Simulation summary

## Sc2SbBi [R-3m]
DFT-r2SCAN results
Debye temperature derived from elastic moduli: 267.9 K

## LuSbO4 [P21/c], on the lattice of LuBiO4
DFT-PBEsol results
Debye temperature derived from elastic moduli: 317.2 K

## HfPbRh [Pnma], in the HfRhGe lattice
DFT-PBEsol results
Debye temperature derived from elastic moduli: 270.6 K

## AlInS3 [P63/mmc]
DFT-PBEsol results
Debye temperature derived from elastic moduli: 354.3 K

## AuBa4Rh [C2/m]
DFT-PBEsol results
Debye temperature derived from elastic moduli: 100.6 K

## BaGe2 [I4/mmm]
MACE-MPA-0 (machine-learned potential) results
Debye temperature derived from elastic moduli: 170.4 K

## Cs2YScO4 [P-3m1]
DFT-PBEsol results
Debye temperature derived from elastic moduli: 373.9 K

## MoTa [C2/m]
DFT-HSE06 results
Debye temperature derived from elastic moduli: 345.2 K

## Ag5Y [C2/m], in the ScAg5 lattice
DFT-r2SCAN results
Debye temperature derived from elastic moduli: 214.2 K

## IrTi7 [I4/mmm]
SevenNet-l3i5 (machine-learned potential) results
remark: doubtful: it relaxed to a cell whose proportions differ from the given one's by over 8%
Debye temperature derived from elastic moduli: 159.5 K

## BaBiO6Sb [P312], in the BaBiAsO6 lattice
DFT-PBEsol results
Debye temperature derived from elastic moduli: 309.4 K

## NbAg4 [C2/m]
PET-OMat-S (machine-learned potential) results
Debye temperature derived from elastic moduli: 214.8 K

## CaN2O8Ti [P-3]
DFT-r2SCAN results
Debye temperature derived from elastic moduli: 590.8 K

## HgI2Pb2S2 [C2/m]
rev-vdW-DF2 results
Debye temperature derived from elastic moduli: 124.8 K

## CdGeLi2S3Se [Cm]
DFT-r2SCAN results
Debye temperature derived from elastic moduli: 274.1 K

## N2Np [Fm-3m]
DFT-r2SCAN results
Debye temperature derived from elastic moduli: 430.5 K

## NiIrPt4Al8 [P2/m]
DFT-PBEsol results
Debye temperature derived from elastic moduli: 380.1 K

## Al4Co2Pd [Imm2]
DFT-PBEsol results
Debye temperature derived from elastic moduli: 419.9 K

## Cr2O5Pb [P21/m]
DFT-PBEsol results
remark: not the ground state
Debye temperature derived from elastic moduli: 330.2 K

## Co2PbSn3 [Fmm2], in the Rh2Sn3Pb lattice
DFT-r2SCAN results
Debye temperature derived from elastic moduli: 224.4 K

## Al5Pt2Ti [P2/m]
DFT-HSE06 results
Debye temperature derived from elastic moduli: 355.8 K

## CdCl6Ge [R-3]
optB88-vdW results
Debye temperature derived from elastic moduli: 249.5 K

## Ge2Pt [Pnnm]
DFT-PBEsol results
Debye temperature derived from elastic moduli: 297.3 K

## InGa3PSb3 [Amm2]
PET-MAD-S 1.6 (machine-learned potential) results
Debye temperature derived from elastic moduli: 253.8 K

## HfK2Li2S4 [C2/m], in the K2Li2HfSe4 lattice
DFT-r2SCAN results
Debye temperature derived from elastic moduli: 257.4 K

## NbNi5 [C2/m]
DFT-PBEsol results
Debye temperature derived from elastic moduli: 465.7 K

## CoInS2 [R-3m]
DFT-PBEsol results
Debye temperature derived from elastic moduli: 276.7 K

## B4Ni7Pt [Cmm2]
DFT-r2SCAN results
Debye temperature derived from elastic moduli: 485.7 K

## AuPdSn2 [P-3m1], at 2 gigapascals
DFT-r2SCAN results
Debye temperature derived from elastic moduli: 202.6 K

## CaOSe2Si [P212121]
DFT-PBEsol results
Debye temperature derived from elastic moduli: 295.2 K

## YInAl2N4 [C2/m]
DFT-r2SCAN results
Debye temperature derived from elastic moduli: 675.4 K

## LiNbTe2 [P63/mmc]
WC results
Debye temperature derived from elastic moduli: 272.2 K